First-principles data

TiMo₃SSe₇ (Pm) by PBEsol+DMFT => largest long-lived d-shell local moment in the paramagnetic state 0.253 Bohr magnetons, largest instantaneous d-shell moment m_inst 1.784 Bohr magnetons, effective mass enhancement 1.130